{"compound": "Na₂GeS₃", "space_group": "Cmc2₁, no. 36", "method": "r2SCAN", "formation energy [eV/atom]": -0.98}
{"compound": "BiSc₃O₆", "space_group": "Pbcm, no. 57", "method": "r2SCAN+rVV10", "formation energy [eV/atom]": -3.24}
{"compound": "Ca₃Mg₂As₂S₂", "space_group": "P3̄m1, no. 164", "method": "r2SCAN", "formation energy [eV/atom]": -1.70}
{"compound": "PdGaF₇", "space_group": "C222₁, no. 20", "method": "r2SCAN+rVV10", "formation energy [eV/atom]": -2.05}
{"compound": "SrCeMnCrO₆", "space_group": "Pc, no. 7", "method": "r2SCAN+U", "formation energy [eV/atom]": -2.88}
{"compound": "BaZr4Si2", "space_group": "Pbcm", "method": "r2SCAN", "formation energy [eV/atom]": -0.62}
{"compound": "CoSbO₃", "space_group": "P4/nmm, no. 129", "method": "r2SCAN+U+rVV10", "formation energy [eV/atom]": -1.22}
{"compound": "Ta4Ge", "space_group": "C2", "method": "r2SCAN", "formation energy [eV/atom]": -0.20}
{"compound": "VCo2Ni6Si2", "space_group": "Immm", "method": "PBEsol", "formation energy [eV/atom]": -0.35}
{"compound": "CuHgPCl", "space_group": "C2/m, no. 12", "method": "r2SCAN+rVV10", "formation energy [eV/atom]": -0.31}
{"compound": "Bi₂CuAlS₅", "space_group": "Pnma, no. 62", "method": "r2SCAN+rVV10", "formation energy [eV/atom]": -0.66}
{"compound": "CsRb5Te3", "space_group": "P3m1", "method": "HSEsol", "formation energy [eV/atom]": -1.12}
{"compound": "Ca2MgMn2P2O2", "space_group": "I4/mmm", "method": "r2SCAN", "formation energy [eV/atom]": -1.76}
{"compound": "MgZnNiPtS₄", "space_group": "Pm, no. 6", "method": "r2SCAN+rVV10", "formation energy [eV/atom]": -0.86}
{"compound": "SrTiO₂", "space_group": "Cmcm, no. 63", "method": "r2SCAN+U", "formation energy [eV/atom]": -2.76}
{"compound": "Fe₂₁Pd₇N₆", "space_group": "R3̄, no. 148", "method": "r2SCAN", "formation energy [eV/atom]": -0.13}